| Crystal | Symmetry | Functional | Calculated band gap [eV] |
|---|---|---|---|
| CuGe2As3 | Cc | HSE06 | 0.10 |